Computed values

Formula  Symmetry  Theory  Result
GaTi4C2  Cmcm, #63  r²SCAN  magnetization M 0.00 μB per atom
BiMoO4  Cmcm  r²SCAN  ρ 7.54 g cm⁻³; formation energy ΔEcp relative to the most competing phases 8 meV atom⁻¹; E_coh per atom 5.04 eV atom⁻¹; density of states at the Fermi level 0.19 per eV per atom
CoTa2  I4/mcm, #140  r²SCAN  ρ 15.23 g cm⁻³; formation energy ΔEcp relative to the most competing phases -39 meV atom⁻¹; E_coh per atom 7.06 eV atom⁻¹; density of states at the Fermi level 0.80 per eV per atom
La4As3  I-43d, #220  the RPA on the bulk modulus (on r2SCAN's orbitals)  B0 (RPA) 70.4 GPa